Simulation summary

Task: estimate the r2SCAN meta-GGA result for monoclinic Mg₂Pd₃O₈ (space group No. 12).
Answer: C11 173 GPa, C12 70.1 GPa, C13 119 GPa, C22 276 GPa, C23 98.5 GPa and C33 254 GPa

Q: What does r2SCAN meta-GGA give for rhombohedral LaCoRh₂Ga₄ (space group No. 166)?
A: The C11 is 213 GPa, the C12 is 94.0 GPa, the C13 is 69.3 GPa, the C33 is 154 GPa, the C44 is 59.7 GPa and the C14 is -27.0 GPa.